- Pd5NiGe3 (No. 38): r2SCAN meta-GGA DOS near E_F (about ±0.2 eV) 0.233 states/eV per atom
- TiSnS4 (No. 12), in the unit cell of HfSnS4: rev-vdW-DF2 DOS near E_F (about ±0.2 eV) 0.189 states/eV per atom